When La8P3Te4Se (R-3m, no. 166) is calculated with r2SCAN+rVV10, the number of 5d electrons per lanthanum atom in filled states is 2.1, the number of 4f electrons per lanthanum atom in filled states is 0.2, the band center ε_4f − EF of occupied La states is -2.30 eV, the number of 3p electrons per phosphorus atom in filled states is 3.8, the band center ε_3p − EF of occupied P states is -2.70 eV and the number of 5s electrons per tellurium atom in filled states is 1.6.